Formula & Space group & Case & Functional & Remark & Result \\
\hline
amorphous In-Zn oxide (In:Zn = 1:5) & - & Zn atom (neighbours O at 1.90, 1.99 and 2.10 Å; H at 1.61 Å; nearest metal Zn at 2.63 Å; 1.61 Å from the defect) at an O vacancy holding one H (charge +1; as H on metal; the missing O was bonded to 1 In and 3 Zn; nearest metals Zn at 2.1 Å, Zn at 2.2 Å, Zn at 2.4 Å, In at 2.4 Å and Zn at 3.1 Å) & LAK ΔSCF on r2SCAN geometries & not checked against measurements; a learned potential made the glass; without the cell's charged background, about 0.2 eV higher per unit of positive charge & XPS chemical shift ΔE_b of the Zn 2p level relative to its mean in the defect-free film 0.26 eV \\
amorphous In-Zn-O with In:Zn = 5:1 & - & In atom (bonded to 5 O; 2.38 Å from the defect) at an O vacancy (charge +2; the missing O was bonded to 4 In; nearest metals In at 2.4 Å, In at 2.4 Å, In at 2.6 Å, In at 2.7 Å and In at 3.6 Å) & DFT (r2SCAN) & such values missed their lab check, which had only other elements; a learned potential made the glass; the sign means little, as η is near 1 & ¹¹⁵In nuclear quadrupole coupling constant (C_Q) 243 MHz; EFG asymmetry parameter η 0.98 \\
GaN (gallium nitride) & - & gallium vacancy paired with nitrogen-site sulfur, charge 0, spin 1, about C1 symmetry, nucleus: S with 3 Ga at 2.25 to 2.29 Å, part of the defect, 3.07 Å from the atom with the most spin & hybrid DFT (HSE06) & the isotropic part lacks core polarization & sulfur-33 hyperfine interaction principal value closest to zero 15.2 MHz; intermediate-magnitude principal value of the ³³S hyperfine tensor 16.4 MHz; largest-magnitude principal value of the ³³S hyperfine tensor 22.6 MHz \\
the aqueous cleavage of the Si-O bond of Si(OH)F2-OSiH3 (a cluster model of SiO2) by H3PO4 & - & 6 further explicit waters, etchant at 1 mol/L, associative path & r2SCAN-D4/SMD//B3LYP-D4 & this method missed its lab check & G_rel of the reactant complex (RC) at 25 °C, with the infinitely separated reactants set to zero 10.4 kJ/mol; Gibbs free energy of the first transition state (Si-O bond formation) relative to the separated reactants at 25 °C 26.9 kJ/mol; free energy of intermediate 1 (adduct) at 25 °C with respect to the separated reactants 18.0 kJ/mol; G_rel of intermediate 2 (adduct, 25 °C, reference: reactants at infinite separation) 48.5 kJ/mol; Gibbs free energy of the product complex relative to the separated reactants at 25 °C 24.1 kJ/mol \\
Se-doped SiGe (F-43m, 7.3×10²⁰ cm⁻³, 3.12% of Si sites substituted) & - & ordered alloy, periodic neutral dopants on -43m-symmetry sites, pristine r2SCAN cell, no SOC & HSE06 on r2SCAN geometries & not checked against measurements; its carriers are neither clearly free nor bound & calculated mean in-gap impurity-band position ⟨E_IB⟩ − E_VBM 0.89 eV; calculated lowest energy of the dopant-induced band in the gap, referenced to the top of the valence band 0.41 eV; calculated upper edge of the dopant-induced band in the gap with respect to the valence-band maximum 0.97 eV; filling factor of the impurity band within the energy gap 100 %; fraction of the in-gap impurity band localized on Se 12 %; degree of localisation of the in-gap impurity band on the atoms neighbouring Se 42 % \\
single Ga adatom on clean MgO(100) & - & - & r2SCAN+rVV10 & - & closest O separation at the energetically most favourable adsorption site 2.09 Å; z_ad − z_top(clean) at the lowest-energy site 2.20 Å; Bader charge at the preferred adsorption site -0.06 e; size of the adatom's Hirshfeld spin moment at its lowest-energy binding site 0.60 μB \\
AlN (aluminum nitride) & - & aluminum-site titanium paired with aluminum-site calcium, charge -1, spin 1/2, about Cs symmetry, nucleus: N with 3 Al at 1.86 to 1.87 Å and 1 Ti at 2.05 Å, 2.05 Å from the atom with the most spin & hybrid DFT (HSE06) & the sign means little, as η is near 1 & quadrupolar coupling constant C_Q for nitrogen-14 0.37 MHz; EFG asymmetry parameter η 0.93 \\
OH–Si(111) with one OH on every atop site & - & band of the Si-O stretch of OH bonded to Si (4 modes per cell) at the reacting site after the step O-H* + SiMe3(NMe2) → O-SiMe3* + HNMe2, A_cell = 1.2 nm² & r2SCAN+rVV10 & an idealized termination; the product may have lower forms & mean harmonic wavenumber weighted by IR intensity 816 1/cm; harmonic wavenumber ν̃ of the deuterated analogue (D instead of H) 822 1/cm \\
monoclinic HfO2 & - & hafnium-site magnesium paired with oxygen-site fluorine, charge 0, spin 1/2, on the O site with 3 Hf at a mean 2.08 Å, about C1 symmetry, nucleus: O with 2 Hf at 2.00 to 2.01 Å and 1 Mg at 2.13 Å, 2.72 Å from the atom with the most spin & PBEsol on HSE06 geometries & this charge is never the stable one & isotropic hyperfine interaction with the oxygen-17 nucleus -5.72 MHz; axial component of the ¹⁷O hyperfine tensor, (A∥ − A_iso)/2 -13.7 MHz; electric quadrupole interaction constant eQV_zz/h of O-17 1.49 MHz; spin density integrated over the atom's Voronoi cell 0.088 electrons \\
amorphous In-Ga oxide (In:Ga = 3:1) & - & O atom (neighbours Ga at 1.84 Å (which has 4 O), In at 2.09 Å (5 O), In at 2.30 Å (6 O)), defect-free, quenched sample 8, 1 eV broadening, energy scale calibrated to ZnO's measured peak & r2SCAN with a full core hole & not checked against measurements; a learned potential made the glass & maximum cross-section σ_max of the 1st of 3 O K-edge absorption peaks 0.85 Mb; σ_abs at O K-edge peak 2 of 3 0.91 Mb; O K-edge absorption cross section at the 3rd of 3 peaks 0.63 Mb \\
O vacancy near the amorphous SiO2/β-Ga2O3(-201) interface & - & 3.8 Å into the β-Ga2O3 from interface 2, at a site bonded to 3 Ga, Fermi level at the VBM of β-Ga2O3, against O2 molecules & hybrid DFT (HSE06) & one site in one model; not checked against measurements & E^f (q = +2) -1.37 eV; E^f (q = +1) 1.69 eV; E^f (q = 0) 4.01 eV \\
bare, unpassivated (110) In0.5Ga0.5As & - & surface In atom (bonded to 3 As, and to Cl of the adsorbate; 0.3 Å below the adsorbate-free surface's top heavy atom) beside reacted HCl (split into Cl (on In) and H (on As)), areal coverage of 0.69 per square nanometer & r2SCAN on r2SCAN+rVV10 geometries & the alloy is an ordered stand-in; other products may be lower & ground-state q_Bader(In) 0.97 e; Bader charge on In in the core-hole state, including the charge of the hole 1.09 e \\
monoclinic InGaZnO4 (indium gallium zinc oxide) & P2/m, monoclinic & oxygen interstitial paired with zinc-site aluminum, cation-ordered cell, M = 1 μB at charge 0, M = 0 μB at charge -1 & DD-r2SCAN & one charge is never the lowest (negative U); such values missed their lab check & full width at half maximum of the emission band at 0 K for hole capture at charge -1 0.45 eV \\
AlH(CH3)2* → AlH(CH3)* + CH3* on I-precovered, Al-terminated Al3Ta(110) (5.7 I/nm²) & - & lateral cell area: 1.4 nm² & r2SCAN+rVV10//rev-vdW-DF2 & this method puts whole depositions too far uphill; an adsorbed state may be short-lived; the layer rearranges into a higher form than its reference, and a lower one may exist & Δ_rE for separately adsorbed species 0.27 eV \\
reaction Ru(CH2CHCHCH2)(PhEt)* → Ru(CH2CHCHCH2)* + PhEt* on Ru(0001) precovered with 7.5 CO per nm² & - & 1.59 nm² cell, PhEt: ethylbenzene & rev-vdW-DF2 & this method missed its lab check on clean surfaces' barriers & transition-state energy referenced to the vapour-phase reactant -1.83 eV; TS energy shift, covered minus clean surface, gas-referenced 1.44 eV \\
amorphous In-Ga-Zn oxide (In:Ga:Zn = 3:1:1) & - & Zn atom (neighbours O at 1.93, 2.02 and 2.06 Å; H at 1.63 Å; nearest metal Zn at 3.20 Å; 1.63 Å from the defect) at an O vacancy holding one H (charge -1; as H on metal; the missing O was bonded to 2 In and 2 Zn; nearest metals Zn at 1.7 Å, In at 1.9 Å, Zn at 2.2 Å, In at 2.4 Å and Zn at 3.3 Å) & DFT (r2SCAN) & not checked against measurements; a learned potential made the glass; it may ionize in a larger cell; metals trap two of the electrons, and in HSE06 such forms are almost never as stable as charge +1; without the cell's charged background, about 0.2 eV higher per unit of positive charge; with the core hole its sign may differ & initial-state zinc 1s core-electron binding energy minus its mean value in the film without defects 0.43 eV; Zn 1s binding energy shift in the initial-state approximation, relative to the same atom without the defect -0.39 eV \\
CoH(PF3)4 adsorbed on Si-terminated CoSi2(111) precovered with 4.0 CH3 per nm² & - & 1.49 nm² cell & RPBE//rev-vdW-DF2 & the same calculation in rev-vdW-DF2 missed its lab check on clean surfaces & binding energy to the surface (negative if bound) 0.70 eV; adsorption energy difference from the bare surface (positive if weaker) 0.44 eV \\
GaP (gallium phosphide) & - & gallium-site manganese, charge 0, spin 2, about C3v symmetry, nucleus: P with 4 Ga at 2.35 to 2.36 Å, 5.95 Å from the atom with the most spin, mean of 6 alike & r2SCAN on HSE06 geometries & the isotropic part lacks core polarization & isotropic component of the phosphorus-31 hyperfine tensor 6.19 MHz; dipolar ³¹P hyperfine coupling T (A∥ = A_iso + 2T) 0.70 MHz \\
N_i near the SiO2/Si3N4 interface & - & within amorphous SiO2, 1.7 Å off interface 1, attached to 3 Si in charge state q = +1, to 2 Si in charge state q = -3 & HISS & one site in one model; includes a wider rearrangement of the stack; the defect moves or rebonds away from this site; not converged with the cell's size; the same calculation in HSE06 missed its lab check & ε(+1/0) − E_VBM, a-Si3N4 0.22 eV \\
adsorbed OC(O)CFO on Ir(100) & - & - & rev-vdW-DF2 & - & Bader charge on the adsorbate (net) -0.55 e; ΔΦ upon adsorption (1 adsorbate per 1.19 nm²) 0.27 eV; highest harmonic wavenumber of the adsorbate 1829 1/cm \\
a-HfAl2O5 & - & one Kr atom & r2SCAN on r2SCAN+rVV10 geometries & not checked against measurements; a learned potential made the glass; in some cells one of the path's saddles is unconfirmed, so the barrier may be too low, or a lower path may be missing, or counted from a lower form of the glass & median diffusion activation energy E_D (5 cells, maximum along the most favourable pathway through the glass, measured from the most stable site) 4.25 eV \\
hexagonal NbSi2 (niobium silicide) & P6222, hexagonal & nickel diffusing by the vacancy mechanism, replacing silicon, with a silicon-site vacancy as its partner & PBEsol on r2SCAN geometries & not checked against measurements; activation energies built on it missed their lab check & energy barrier for migration parallel to [001] 0.76 eV; upper bound on the 3D migration barrier 1.00 eV; highest saddle-point energy for solute jumps, relative to the most stable solute–vacancy pair 0.76 eV \\
gas-phase dissociative electron attachment e⁻ + MgH(NEt2) → MgH⁻ + NEt2 & - & - & CCSD(T)//ωB97X-D3(BJ) & not checked against measurements & thermodynamic threshold energy at 0 K 2.30 eV \\
P-doped amorphous SiO2 (PSG) with eight Si atoms for every P atom (simulation cell Si32P4O74) & - & one Kr atom, at one cell's bottleneck, in a ring of 9 Si, 1 P and 10 O atoms, centred 1.37 Å from the nearest atom of the undisturbed glass, closest contact Kr to O 2.73 Å & rev-vdW-DF2 on r2SCAN+rVV10 geometries & not checked against measurements; the glass is a bond-switching model & activation energy for permeation, from the gas phase to the top of the easiest path through the glass 1.58 eV; E_a for diffusion (highest transition state on the easiest route through the glass vs. the most stable site) 1.88 eV \\